Computed values

GFN1-xTB (tight binding) run on C, two-dimensional (2D) nanosheet, biaxially strained in plane by +0.8% finished: energy relative to the unstrained cell = 4.916 meV/atom, mean in-plane stress, positive in tension = 3.693 N/m
PBE+D3(BJ)-ATM+SOC run on NaNbO3 (#160), biaxial ε∥ = -1.5%, (0001) plane finished: energy relative to the unstrained cell = 4.714 meV/atom, mean in-plane stress, positive in tension = -4.098 GPa
GGA-PBE run on Na2In2S3 (#12), biaxial ε∥ = +1.6%, (010) plane finished: energy relative to the unstrained cell = 2.116 meV/atom, mean in-plane stress, positive in tension = 0.914 GPa
SevenNet-0+D3(BJ) (machine-learned potential) run on alpha-Si3N4 (#159), biaxial ε∥ = +1.2%, (0001) plane finished: energy relative to the unstrained cell = 4.473 meV/atom, mean in-plane stress, positive in tension = 5.582 GPa
GFN1-xTB (tight binding) run on TiSSe, two-dimensional (2D) nanosheet, +1.5% in-plane uniaxial strain perpendicular to the shortest lattice vector finished: energy relative to the unstrained cell = 0.941 meV/atom, uniaxial stress, positive in tension = 0.604 N/m
MEAM (force field) run on MnCo4Ni3 (#115), biaxial ε∥ = -0.8%, (100) plane finished: energy relative to the unstrained cell = 1.110 meV/atom, mean in-plane stress, positive in tension = -2.020 GPa
PET-OMat-S (machine-learned potential) run on w-BN (#186), biaxial ε∥ = +1.6%, (10-10) plane finished: energy relative to the unstrained cell = 8.923 meV/atom, mean in-plane stress, positive in tension = 14.52 GPa
PET-MAD-S 1.6 (machine-learned potential) run on Si4CGe3 (#6), uniaxially strained by +3.6% along [001], zero transverse strain finished: energy relative to the unstrained cell = 15.80 meV/atom, uniaxial stress, positive in tension = 7.338 GPa